First-principles data

With r2SCAN, we obtain for Zr on Al's site in Ga7AlAs8 [F-43m] (an ordered alloy) a unpaired electrons (charge +1) of 0.0, a unpaired electrons (charge 0) of 1 and a local moment on the Zr atom (charge 0, in its PAW sphere) of 0.53 μB. Calculations on interstitial Ni in Al7BN8 [Cm] (an ordered alloy) with r2SCAN (remark: a lower state may be missing) yield a unpaired electrons (charge +4) of 0.0, a unpaired electrons (charge +2) of 2, a unpaired electrons (charge +1) of 1, a unpaired electrons (charge 0) of 0.0, a unpaired electrons (charge -1) of 1 and a unpaired electrons (charge -2) of 0.0. Calculations on Ge on As's site in Al8SbAs7 [F-43m] (an ordered alloy, on the 24g site with 4 Al neighbours at a mean 2.47 Å) with r2SCAN yield a unpaired electrons (charge 0) of 1, a unpaired electrons (charge -1) of 0.0 and a local moment on the Ge atom (charge 0, in its PAW sphere) of 0.12 μB. With r2SCAN, we obtain for Ca-site Nb in cubic calcium fluoride (remark: the spin is unsure) a unpaired electrons (charge +3) of 0.0, a unpaired electrons (charge +2) of 1, a unpaired electrons (charge +1) of 2, a unpaired electrons (charge 0) of 1, a unpaired electrons (charge -1) of 0.0 and a local moment on the Nb atom (charge +2, in its PAW sphere) of 0.82 μB. Calculations on Hf-site Fe in HfO2 (hafnium oxide) [No. 29] with r2SCAN yield a unpaired electrons (charge +1) of 3, a unpaired electrons (charge 0) of 4, a unpaired electrons (charge -1) of 5, a unpaired electrons (charge -2) of 4, a unpaired electrons (charge -3) of 3 and a unpaired electrons (charge -4) of 2. With r2SCAN+rVV10, we obtain for Co in an interstitial position in rhombohedral antimony telluride (remark: a lower state may be missing) a unpaired electrons (charge +1) of 2. Calculations on Mg-site W in ordered Mg0.5Zn0.5O [No. 26] (chemically ordered alloy) with r2SCAN (remark: the spin is unsure) yield a unpaired electrons (charge +4) of 0.0, a unpaired electrons (charge +3) of 1, a unpaired electrons (charge +2) of 2, a unpaired electrons (charge +1) of 3, a local moment on the W atom (charge +3, in its PAW sphere) of 0.80 μB and a local moment on the W atom (charge +2, in its PAW sphere) of 1.67 μB. With r2SCAN, we obtain for Ni on Si's site in diamond cubic Si [Fd-3m] a unpaired electrons (charge +1) of 1 and a local moment on the Ni atom (charge +1, in its PAW sphere) of 0.31 μB.